{"compound": "Pb3CdI8", "space_group": "P6_3mc", "method": "HSE06+D3", "volume per atom [A^3/atom]": 38.9}
{"compound": "ZrSnSi", "space_group": "P4/nmm", "method": "r2SCAN", "volume per atom [A^3/atom]": 20.6}